Calculations on PdIn [Pm-3m] with rVV10 yield an atomic volume of 18.5 A^3/atom.